{"compound": "clean α-Al2O3(0001) surface", "system": "Cl atom (bonded to 3 F) of intact adsorbed ClF3, surface concentration Γ = 0.73 nm⁻²", "method": "r²SCAN+rVV10", "remark": "at best metastable, as a reacted form is lower", "shortest Cl–F bond length [Å]": 1.59, "longest Cl-F bond distance [Å]": 1.94, "height above the topmost non-hydrogen atom of the adsorbate-free surface [Å]": 2.5}
{"compound": "(101) face of alpha-cristobalite SiO2 carrying 4.9 hydroxyls per square nanometre as single silanols", "system": "Cl atom (in ClF2; bonded to 2 F, and to O of the surface) of reacted ClF3 (split into ClF2HO (with OH from the slab, with no bond to the surface) and F (on Si)), surface concentration Γ = 0.61 nm⁻²", "method": "r²SCAN+rVV10", "remark": "other products may be lower", "shortest Cl–F bond length [Å]": 1.64, "longest Cl-F bond distance [Å]": 1.77, "interatomic distance of the Cl-O bond (adsorbate to substrate) [Å]": 1.73, "height above the topmost non-hydrogen atom of the adsorbate-free surface [Å]": 2.3}